Simulation summary

Crystal; Symmetry; Case; Functional; Remark; Result
c-boron nitride; -; pair made of a vacancy on the nitrogen sublattice and silicon incorporated on the boron sublattice, defect charge of -2; r2SCAN; such values missed their lab check, which had only other elements; "initial-state B 1s core-level binding-energy shift relative to the perfect crystal, averaged over 3 atoms 1.9 Å from the defect center -3.30 eV; initial-state B 1s core-level binding-energy shift relative to the perfect crystal, averaged over 6 atoms 2.7 Å from the defect center -1.42 eV"
amorphous phase of SiO2; -; reaction Si-O + HF → Si-F + H-O of one molecule with one Si-O bond, at the saddle point for breaking a typical 1.63 Å bond between the Si under attack (4 O neighbors) and the leaving O (2 Si neighbors, bond angle 126°); r2SCAN+rVV10; "a learned potential made the glass; the highest of 2 saddles"; "Bader effective charge of the Si being attacked 3.27 e; partial charge (Bader) on the leaving O -1.56 e; net Bader charge on the reacting molecule's F -0.80 e; net Bader charge on the transferring H 0.69 e"
cubic HfRh3; Pm-3m; r2SCAN-relaxed structure; HSE06 + Boltzmann transport with a constant mean free path; the same calculation in r2SCAN missed its lab check; "apparent carrier conc. n_Hall at 295 K (from magnitude of avg. R_H) 3.86 ×10²² cm⁻³; Hall-effect mobility at 295 K per nm of carrier mean free path 2.01 cm²/(V s)"
InGaZnO4 (amorphous); -; "11 O atoms (those within 4 Å of the defect) at an O vacancy (charge 0; the missing O was bonded to 1 In and 2 Ga; nearest metals Ga at 1.9 Å, In at 2.2 Å, Ga at 3.0 Å, In at 3.0 Å and Zn at 3.5 Å)"; r2SCAN; "not checked against measurements; a learned potential made the glass; includes a lasting rearrangement of the glass"; mean O 1s binding energy shift in the initial-state approximation, relative to the same atoms without the defect -0.07 eV
gas-phase ion-pair formation e⁻ + Hf(SiH3)(OMe)3 → Hf(OMe)3⁺ + SiH3⁻ + e⁻; -; -; ωB97M-V//ωB97X-D3(BJ); not checked against measurements; thermochemical reaction threshold ΔE(0 K) 7.45 eV
an extra Co atom in hydrogenated amorphous silicon nitride (SiN:H) with 20% H; -; mean over cells' lowest sites; r2SCAN+rVV10 on r2SCAN geometries; "not checked against measurements; the glass is a bond-switching model; the guest binds to a flaw of the glass in some cells"; ε(2+/1+) − E_v 0.85 eV
an isolated pair of neutral Br and Pt atoms; -; lowest electronic state found, spin-unrestricted; scalar-relativistic r2SCAN; -; "⟨S**2⟩ at r = 0.8 Å 0.75; ⟨S**2⟩ at r = 0.9 Å 0.75; ⟨S**2⟩ at r = 1 Å 0.75; ⟨S**2⟩ at r = 1.1 Å 0.75; ⟨S**2⟩ at r = 1.2 Å 0.75; ⟨S**2⟩ at r = 1.3 Å 0.76"
non-crystalline Si3N4 with 4.3 surface NH2 and 4.3 surface NH per square nanometer; -; "reaction [C4H10N]H* + Ru(EtCp)2 → [C4H10N]Ru(EtCp)* + EtCpH (Ru(EtCp)2 = bis(ethylcyclopentadienyl)ruthenium) at a full inhibitor layer of butylamine (bound by BuNH2 → C4H11N*; 1.7 per nm²), supercell area of 1.16 nm²"; HSE06-D3(BJ)//r2SCAN+rVV10; "not checked against measurements; a spectator ligand has slipped on or left its metal; an unconfirmed saddle; its edge-sharing tetrahedra may be unusually reactive; one patch of a glass that a learned potential made; other bonds change too; the slab has a lower form"; "transition-state level, with the zero of energy at the separated reactants 2.67 eV; barrier height measured from the adsorbed state 3.78 eV"
amorphous Al2O3 with 7.2×10¹⁴ OH/cm²; -; "reaction O-H* + AlMe2(OiPr) → O-AlMe(OiPr)* + CH4 (AlMe2(OiPr) = isopropoxodimethylaluminium) at a full inhibitor layer of bis(dimethylamino)dimethylsilane (bound by SiMe2(NMe2)2 + H* → SiC4H12N* + C2H7N; 1.8 per nm²), less one molecule per cell,, lateral cell area 1.11 nm², under 10 Pa of gas"; transition-state theory on r2SCAN+rVV10; "not checked against measurements; one patch of a glass that a learned potential made; the slab has a lower form; with estimated vibrations"; "Arrhenius activation energy at 250 °C, relative to the adsorbed state 0.54 eV; log10 of the frequency factor for reaction of the adsorbed molecule in s⁻¹ at 250 °C 13.9; decadic logarithm of the rate coefficient in s⁻¹ for reaction out of the adsorbed state at 250 °C 8.8; log k_b (base 10, backward reaction, s⁻¹) at 250 °C -0.7; decadic logarithm of the reaction probability per incident molecule at 250 °C 0.0"
amorphous indium gallium oxide with an atomic In:Ga ratio of 3:1; -; "In atom (neighbours O at 2.12, 2.28, 2.28, 2.33 and 2.42 Å; nearest metal Ga at 2.97 Å; 2.02 Å from the defect) with the most spin in its sphere at an O vacancy (charge +1; the missing O was bonded to 4 In; nearest metals In at 2.0 Å, In at 2.2 Å, In at 2.3 Å, In at 3.0 Å and Ga at 3.2 Å)"; LAK on r2SCAN geometries; "a learned potential made the glass; it may ionize in a larger cell; this form is never the stable one in HSE06"; "s-orbital spin population in the atom's PAW sphere 0.188 electrons; p contribution to the atom's net spin in its projector augmented-wave (PAW) sphere 0.074 electrons; d-orbital spin population in the atom's PAW sphere -0.004 electrons"
bare Ru(0001); -; "reaction Hf(NEtMe)4 → Hf(NEtMe)3* + NEtMe* (Hf(NEtMe)4 = tetrakis(ethylmethylamido)hafnium) at a full inhibitor layer of ethanol (bound by EtOH → C2H5O* + ½ H2; 5.7 per nm²), 1.57 nm² cell"; rev-vdW-DF2//r2SCAN+rVV10; "not checked against measurements; a product has no bond to the surface, and might desorb; includes a rearrangement of the surface; the inhibitors move aside, over an unknown barrier"; ΔE_rxn (separated reactants → adsorbed products) -0.32 eV
Si-terminated PtSi(011) surface with adsorbed Pt atoms (lattice axes b < a < c); -; A = 1.58 nm²; r2SCAN+rVV10//rev-vdW-DF2; not checked against measurements; average formation energy per adsorbate at a coverage of 0.6 nm⁻², relative to bulk Pt 0.51 eV
AlH2(CH3)* → AlH(CH3)* + H* step on the Al-terminated γ-TiAl(110) slab; -; -; RPBE//rev-vdW-DF2; this method puts whole depositions too far uphill; reaction energy with each species adsorbed separately -0.43 eV
Hf-site co-substituted SrHfO3 perovskite (1 Ga + 1 Ta, 8-f.u. cell); -; lowest arrangement found, stress-free, space group P-1, pseudocubic axes a ≤ b ≤ c, single domain at 0 K and fixed strain; LDA; the same calculation in r2SCAN+rVV10 missed its lab check; "directionally averaged static relative permittivity ε_r 30.6; static ε_r (E ∥ a) 30.6; static dielectric constant along b 28.9; static relative permittivity along the c axis 32.4"
adsorbed layer of C atoms on Al-terminated theta-CuAl2(001); -; A = 1.46 nm²; r2SCAN+rVV10//rev-vdW-DF2; "not checked against measurements; the surface itself rearranges"; "E_f per adsorbate at 8.2 nm⁻² (average, referenced to CH4(g) and H2(g)) 1.94 eV; E_f per adsorbate at 10.9 nm⁻² (average, referenced to CH4(g) and H2(g)) 2.03 eV"
second transition state for cleavage of the Si–O bond in the SiO2 cluster model SiF3-OSi(OH)2F by HF2⁻ in water; -; "3 further explicit waters, etchant at 1 mol/L, associative path; at this point: Si-F forms and H transfer"; ωB97M-V/SMD//B3LYP-D4; -; "Wiberg bond index of the Si–O bond to the leaving group 0.61; central Si atomic charge (IAO) 2.02 e; IAO-derived partial atomic charge on the O being displaced -1.03 e; Wiberg bond index of the forming Si–F bond 0.13"
isolated Ag(ads) at step B (triangular microfacet) of Co(0001); -; -; transition-state theory on RPBE; the same calculation in r2SCAN+rVV10 missed its lab check on barriers; "Γ_edge per path for hops along the step foot at 25 °C 1.4e+08 s⁻¹; Γ_edge per path for hops along the step foot at 100 °C 8.8e+08 s⁻¹; Γ_edge per path for hops along the step foot at 250 °C 7.2e+09 s⁻¹; Γ_edge per path for hops along the step foot at 400 °C 2.3e+10 s⁻¹"
Al-decorated Σ5 (310)[001] symmetric tilt GB in face-centred cubic Cu; -; substituted for Cu, areal solute concentration 4.95 atoms/nm²; r2SCAN + Landauer transport; "this method missed its lab check on pure metals' clean boundaries; may not be converged"; "impurity-induced excess boundary resistance (resistance × area) 0.047 fΩ m²; resistance-area product 0.200 fΩ m²; electron reflection coefficient R (mean) 18.6 %; conductance per area from the Landauer formula 0.9311 ×10¹⁵ S/m²"
m-hafnium dioxide; -; pair made of a vacancy on the oxygen sublattice and silicon incorporated on the hafnium sublattice, charge +1, spin 1/2, on the O site with 3 Hf at a mean 2.08 Å, about C1 symmetry, nucleus: Si with 4 O at 1.67 to 1.72 Å, part of the defect, 3.33 Å from the atom with the most spin; DD-PBE0 on HSE06 geometries; "this charge is never the stable one; the isotropic part lacks core polarization"; "isotropic ²⁹Si hyperfine parameter A_iso 2.08 MHz; anisotropic HF interaction constant b for ²⁹Si (defined by A∥ = a + 2b) -0.40 MHz"
hydroxylated monoclinic ZrO2(-111) with 4.5 bridging OH nm⁻²; -; inhibitor layer of ethanol (bound by EtOH + OH* → C2H5O* + H2O), supercell area of 1.33 nm²; HSE06-D3(BJ)//r2SCAN+rVV10; r2SCAN+rVV10 missed its lab check on layers' densities and losses; full-layer coverage, until sites run out or further molecules gain over 0.8 eV less than the first 4.5 molecules per nm²
F-loss channel forming OsOF⁻ in DEA to gaseous OsOF2; -; -; CCSD(T)//ωB97X-D3(BJ); "not checked against measurements; some of this molecule's thresholds have a large triples correction"; thermochemical reaction threshold ΔE(0 K) 1.86 eV
an α-In2Se3-type monolayer of In2Se3 at the transition state of uniform reversal with its dipole like the polar form's; -; the polar form is taken with its fourfold metal below and sixfold above, in an applied vertical field D/ε0, positive upward, atoms held fixed; r2SCAN+rVV10; not checked against measurements; "relative energy with respect to the polar structure at -2 V/nm 42.39 meV per 5-atom cell; relative energy with respect to the polar structure at -1 V/nm 39.21 meV per 5-atom cell; relative energy with respect to the polar structure at -0.4 V/nm 37.35 meV per 5-atom cell; relative energy with respect to the polar structure at 0 V/nm 36.13 meV per 5-atom cell; relative energy with respect to the polar structure at 0.4 V/nm 34.93 meV per 5-atom cell; relative energy with respect to the polar structure at 1 V/nm 33.16 meV per 5-atom cell"
monoclinic HZO (HfZrO4); Pc; pair made of a hydrogen interstitial and a vacancy on the zirconium sublattice, ordered alloy, ground-state structure in each charge state; HSE06; not checked against measurements; "(-1/-3) charge transition level above the VBM at -1.5% hydrostatic volume change 1.731 eV; (-1/-3) charge transition level above the VBM at +1.5% hydrostatic volume change 1.687 eV; defect level E(-1/-3) − E_v, (001) biaxial strain of -2% 1.768 eV; defect level E(-1/-3) − E_v, (001) biaxial strain of +2% 1.653 eV; defect level E(-1/-3) − E_v, uniaxially stressed along [100] to -1% strain 1.729 eV; defect level E(-1/-3) − E_v, uniaxially stressed along [100] to +1% strain 1.688 eV"
gas-phase dissociation BCl2(NEtMe) → BCl2 + NEtMe; -; -; B2GP-PLYP-D3(BJ)//ωB97X-D3(BJ); not checked against measurements; bond dissociation energy at 0 K 5.32 eV
the reaction Rh(CH2CHCH2)(CO)2(g) + 1/4 O2(g) → Rh(s) + 5/6 CH3CHCH2(g) + 5/2 CO(g); -; -; r2SCAN+rVV10//rev-vdW-DF2; this method missed its lab check, putting depositions too far uphill; "ΔE_rxn (electronic) 0.46 eV; ΔG_rxn (200 °C, each gas at 1 bar) -1.08 eV; ΔG_rxn (300 °C, each gas at 1 bar) -1.37 eV; ΔG_rxn (400 °C, each gas at 1 bar) -1.66 eV"
a free-standing (110) film of 8 cation layers cut from cubic (fluorite, Fm-3m) CeO2; -; with 2 × (O added as a peroxide) on each face per 42 Å² cell; r2SCAN+rVV10; not checked against measurements; "average bond length of 3-fold coordinated surface O 2.25 angstrom; average Bader charge of surface O_3c -1.14 e; mean bond length of peroxide O bound to 2 cations (at the surface) 2.43 Å; mean Bader charge of peroxide O bound to 2 cations (at the surface) -0.58 e; mean bond length of peroxide O bound to 3 cations (at the surface) 2.39 Å; mean Bader charge of peroxide O bound to 3 cations (at the surface) -0.66 e"
CsCl-type RuAl(110) / one sheet of h-BN / CsCl-type RuAl(110) junction; -; bottom→top, matched at 5:12:5 surface cells, ≤ 1.4% strain, relative twists 5° then 5° between adjacent close-packed rows, zigzag edge direction of the sheet; r2SCAN+rVV10; "the same calculation in r2SCAN missed its lab check; an idealized interface; a layer is distorted or partly rebuilt; it has moments that may be an artifact"; work of adhesion (between the h-BN and the upper RuAl) 0.86 J/m²
gaseous SiMe3(NHtBu)⁺; -; doublet, cation of: (tert-butylamino)trimethylsilane; ωB97X-D3(BJ); -; ZPE correction 6.821 eV
short-circuited Ag(001)/KNbO3(001)/Ag(001) capacitor with a tetragonal P4mm film; -; thickness 16 cation planes, terminated by NbO2 at the lower and KO at the upper interface, face-centered cubic silver strained to match the film, abrupt junctions, single domain, P spontaneously reversed to point to the top electrode; r2SCAN+rVV10; "not checked against measurements; carriers spilled into the film in r2SCAN+rVV10, so barriers and fields reflect a pinned band edge, not the interface"; P_z(E = 0) of the mid-film structure 45.2 μC/cm²
cubic silicon (Si); Fd-3m; Ag interstitial at an extrinsic (111) SF, defect charge of +1; HSE06 on r2SCAN geometries (VASP); not checked against measurements; segregation energy E_seg for the most favourable site at or adjacent to the fault (negative for binding) -0.248 eV
gas-phase reaction AlMe(NH2)2 → AlMe(NH2) + NH2; -; -; a collision-limit estimate on ωB97M-V//PBE0-D3(BJ); not checked against measurements; "upper-bound log10 k(p→∞) at 200 °C, with k in s⁻¹ -32.2; upper-bound log10 k(p→∞) at 300 °C, with k in s⁻¹ -23.4; upper-bound log10 k(p→∞) at 400 °C, with k in s⁻¹ -17.2"
gas-phase fragmentation [SeO2F]⁺ (rearranged structure) → O⁺ + SeOF; -; -; ωB97M-V//ωB97X-D3(BJ); not checked against measurements; E_diss at 0 K 5.49 eV